Formula  Symmetry  System  Theory  Remark  Result  experiment
orthorhombic CsCoS₂  Immm  -  DFT (PBEsol)  -  volume 26 Å³ per atom  -
tetragonal K₃InBr₄  I4/mmm  +3.6% biaxial strain in the (001) plane  DFT (PBEsol)  -  lowest optical phonon at the zone centre (negative if imaginary) -28.26 cm⁻¹; mean electronic relative permittivity 3.331; long-wavelength refractive index (mean over directions) 1.825  -
trigonal K₃NaMoWO₈  P3m1  -  TASK  doubtful  hole mass (harmonic mean over directions) 3.776 m_e  -
CaCu4Sb2  R-3m  -  r2SCAN meta-GGA  -  lowest optical phonon at the zone centre (negative if imaginary) 22.24 cm⁻¹  -
hexagonal Mn3Ge  P63/mmc  +2.4% biaxial strain in the (0001) plane  LDA (VWN)  -  density of states within about 0.2 eV of the Fermi level 1.037 states/eV per atom; spin polarisation near the Fermi level -15.91 %; largest spin moment on one atom 2.976 μB  unstrained Mn3Ge (hexagonal, P63/mmc): ordered moment 2 μB (for Mn, neutron diffraction)
orthorhombic ZrIrPtNi  Pmmm  -  HSE06 hybrid DFT  doubtful: the cells may be in different spin or electronic states, so their differences needn't come from the stated change  bulk modulus 216 GPa  -
PbMgSnHgTe4  P2/m  -  r2SCAN meta-GGA  -  mean distance from Sn to its 6 nearest neighbours 3.086 Å; mean distance from Mg to its 6 nearest neighbours 3.048 Å  -
Ba2Sb2S5  P21/c  -  r2SCAN+D3(BJ)  -  mean electronic relative permittivity 6.750; long-wavelength refractive index (mean over directions) 2.598  -
orthorhombic InAl₂PAs₂  Immm  -  DFT (PBEsol)  without LO-TO splitting  highest zone-center phonon 282 cm⁻¹  -
L12 Ni₃Co  -  -  r2SCAN meta-GGA  -  lattice constant a 3.488 Å; longest distance from Co to its first shell of neighbours 2.467 Å  -
monoclinic Cd₄SnGeO₈  C2/m  +0.5% biaxial strain in the (010) plane  r2SCAN+D3(BJ)  -  computed smallest direct gap 0.868 eV  -
rhombohedral Ga₃Al₂N₄As  R3m  -  DFT (PBEsol)  -  lowest optical phonon at the zone centre (negative if imaginary) 37.04 cm⁻¹  -
rhombohedral CrSe₂  R3̄m  -  rVV10  without LO-TO splitting  highest zone-center phonon 241 cm⁻¹  -
normal spinel Mg₂SnO₄  -  -  HSE06 hybrid DFT  -  formation energy -2.4 eV per atom  -
orthorhombic Mg₄BiSbAs₂O₁₂  Amm2  -  DFT-LDA  -  computed band gap 3.1 eV  -
tetragonal AgCu₅  P4/mmm  +1.5% uniaxial strain along [110]  HSE06 hybrid DFT  -  density of states within about 0.2 eV of the Fermi level 0.236 states/eV per atom; energy relative to the unstrained cell 0.187 meV/atom; uniaxial stress, positive in tension 0.721 GPa  -
tetragonal Sc₂Rh₄ZnGa  P4/mmm  -  optB88-vdW  -  density of states within about 0.2 eV of the Fermi level 0.318 states/eV per atom  -
trigonal Zn₂Hg₂SeTe₃  P3m1  -2.4% biaxial strain in the (10-10) plane  HISS  -  volume 29 Å³ per atom  -
Ni4Sn5Ge3  P-43m  +2.4% uniaxial strain along [001]  PBEsol+DMFT  -  computed band gap 0.0 eV  -
CuTlGeS4  I-4  -  DFT-LDA  -  hole mass (harmonic mean over directions) 0.267 m_e  -
orthorhombic La₂Ni₂Zn  Immm  -  DFT (PBEsol)  -  density of states within about 0.2 eV of the Fermi level 0.827 states/eV per atom; Drude plasma energy (mean over directions) 3.571 eV; resistivity times mean free path, ρλ (mean over directions) 13.93 10⁻¹⁶ Ω m²  -
tetragonal RbInS₂  I4̄m2  -  mBJ  -  hole mass (harmonic mean over directions) 1.657 m_e  -
rhombohedral Sc₂SbAsO₆  R3m  +1.6% biaxial strain in the (10-10) plane, other dimensions held  HSE06 hybrid DFT  -  lowest optical phonon at the zone centre (negative if imaginary) 72.13 cm⁻¹  -
Rb2AuBi  Cmcm  -  PET-OMat-S (machine-learned potential)  -  lowest optical phonon at the zone centre (negative if imaginary) 24.90 cm⁻¹  -
GeSi7C2  R3m  at 4 GPa  MACE-MPA-0 (machine-learned potential)  -  volume 16 Å³ per atom  -
rhombohedral Sr₆Ca₂N₄Se  R3m  +1.6% biaxial strain in the (0001) plane  DFT (PBEsol)  -  computed smallest direct gap 0.355 eV  -
orthorhombic BaAl₂S₂Se₂  Cccm  -  PBEsol+D3(BJ)  -  volume 26 Å³ per atom  -
monoclinic Na₂YBiTe₄  P2/m  +2% biaxial strain in the (100) plane  DSH  -  computed band gap 1.9 eV  -
orthorhombic LaIBr₂  Cmc2₁  +2% uniaxial strain along [100]  r2SCAN+D3(BJ)  -  energy relative to the unstrained cell 1.995 meV/atom; uniaxial stress, positive in tension 0.916 GPa  -
InGa2AlP4  P3m1  -  DFT (PBEsol)  -  volume 21 Å³ per atom  -
tetragonal BaRh₂Sn₂  I4/mmm  -  DFT (PBEsol)  -  density of states within about 0.2 eV of the Fermi level 0.457 states/eV per atom; shear modulus (Hill average) 36.02 GPa; Young's modulus (Hill average) 92.74 GPa; elastic constant C11 122.2 GPa; elastic constant C12 62.44 GPa; elastic constant C13 54.26 GPa  -
cubic CaZnAgGa  F4̄3m  on the lattice of CaMgAgGa  PBEsol+SOC  -  density of states within about 0.2 eV of the Fermi level 0.452 states/eV per atom; mean Fermi velocity 7.523 10⁵ m/s  -